{"formula": "Ta3Nb2VN6", "sg": "P3", "case": "+2.4% biaxial strain in the (0001) plane", "xc": "r2SCAN+SOC", "density of states within about 0.4 eV of the Fermi energy [states/eV per atom]": 0.144}